crystal & symmetry & system & functional & remark & result \\
\hline
Zr2Fe & I4/mcm & neutral H interstitial, 24-atom cell & r²SCAN+SOC & - & N(E) within ~0.4 eV of EF 0.954 states/eV per atom \\
hexagonal barium cobaltite & - & Sr_{Ba}, 25% Sr & DFT-PBEsol & - & N(E) within ~0.4 eV of EF 0.446 states/eV per atom; spin polarization P close to the Fermi level -70.18 %; M_tot per cell 4.001 μB; largest local magnetic moment (spin contribution) 0.778 μB \\
HfZr2CN2 & P3m1 & - & BLYP & - & N(E) within ~0.4 eV of EF 0.307 states/eV per atom \\
Fe3Ag & Pm-3m & - & DFT-PBEsol & - & N(E) within ~0.4 eV of EF 0.993 states/eV per atom; spin polarization P close to the Fermi level -50.46 %; largest local magnetic moment (spin contribution) 2.577 μB \\
MoGeSi & Pmn2_1 & Al_{Ge} (10-fold site), 12.5% Al & DFT-r2SCAN & - & N(E) within ~0.4 eV of EF 0.167 states/eV per atom \\
HfZrTiN3 & P3m1 & Sc substituting for Zr, 11.1% Sc & DFT-r2SCAN & - & N(E) within ~0.4 eV of EF 0.328 states/eV per atom \\
rock-salt titanium monocarbide & - & Mn_{Ti}, 1 in 16 & DFT-PBEsol & - & N(E) within ~0.4 eV of EF 0.189 states/eV per atom; spin polarization P close to the Fermi level 5.75 %; M_tot per cell 2.429 μB; largest local magnetic moment (spin contribution) 1.960 μB \\
Mo4Cr4CN7 & P3m1 & In_{Cr} (site 4 of 4), 25% In & DFT-PBE & doubtful & N(E) within ~0.4 eV of EF 0.512 states/eV per atom \\
ZrMoS4 & Pmmn & - & DFT-PBEsol & - & N(E) within ~0.4 eV of EF 0.572 states/eV per atom \\
SrAuSi3 & I4mm & Zn_{Au}, 1 in 5 & DFT-PBE & - & N(E) within ~0.4 eV of EF 0.268 states/eV per atom \\
Remeika phase La3Co4Sn13 & - & In_{Sn} (12-fold site), 1 in 26 & DFT-r2SCAN & doubtful & N(E) within ~0.4 eV of EF 0.368 states/eV per atom \\
ZrNb3C4 & R-3m & - & DFT-PBE & - & N(E) within ~0.4 eV of EF 0.335 states/eV per atom \\
1T-PtSe2 & P-3m1 & S substituting for Se, 1 in 18 & PBE+D3(BJ) & - & N(E) within ~0.4 eV of EF 0.256 states/eV per atom \\
Ta2VC3 & I4/mmm & neutral Va_{Ta}, 30-atom cell & DFT-r2SCAN & - & N(E) within ~0.4 eV of EF 0.358 states/eV per atom \\
MAX-phase Ti2AlN & - & Zn_{Al}, 25% Zn & DFT-PBE & - & N(E) within ~0.4 eV of EF 0.450 states/eV per atom \\
FeB-type lanthanum monosilicide & - & neutral Va_{La}, 32-atom cell & BLYP & - & N(E) within ~0.4 eV of EF 0.801 states/eV per atom \\